Computed values

With rev-vdW-DF2, we obtain for the band of the O-H stretch of OH bonded to Si (one mode per cell) at the reacting site before the step O-Ru(C5H5)* + HCOOH → O-Ru(O2CH)* + CpH (earlier: RuCp2 binds at O-H and loses Cp as CpH) on α-cristobalite SiO2(101) surface with 4.9 single silanol groups per nm² (1.6 nm² cell) (remark: not checked against measurements) a per-cell infrared absorption intensity for light polarized normal to the surface of 2.8 km/mol. With rev-vdW-DF2, we obtain for the band of the O-H stretch of hydrogen-bonded OH bonded to Si (the higher in wavenumber of 2 such; 2 modes per cell) at the reacting site after the step O-H* + Hf(NMe2)4 → O-Hf(NMe2)3* + HNMe2 on β-Si3N4(0001) with OH and NH coverages of 6.0 and 6.0 nm⁻² (1.5 nm² cell) (remark: not checked against measurements; the product may have lower forms) a per-cell infrared absorption intensity for light polarized normal to the surface of 28 km/mol. Calculations on the band of the antisymmetric N-C stretch of CH3 bonded to N (mixed with the rock of CH3 bonded to N; the lower in wavenumber of 2 such; one mode per cell) at the reacting site after the step Hf(NMe2)4 → Hf(NMe2)3* + NMe2* on (2×2)-O/Ru(0001), 0.25 ML in hcp hollow sites (1.0 nm² cell) with rev-vdW-DF2 (remark: not checked against measurements; the product may have lower forms) yield a per-cell infrared absorption intensity for light polarized normal to the surface of 0.2 km/mol. Calculations on the band of the O-H stretch of hydrogen-bonded OH bonded to two Hf (one mode per cell) at the reacting site after the step O-H* + HfCp2Cl2 → O-Hf(C5H5)2Cl* + HCl on hydroxylated (-111) surface of monoclinic HfO2 with 2.3 terminal OH/nm² and 2.3 bridging OH/nm² (1.3 nm² cell) with rev-vdW-DF2 (remark: not checked against measurements; the product may have lower forms) yield a per-cell infrared absorption intensity for light polarized normal to the surface of 78 km/mol.